When rhombohedral Ru₂Pt₃(101̄1) in #166 (9.4 Å film) is calculated with PBEsol, the E_surf is 2.65 J/m2.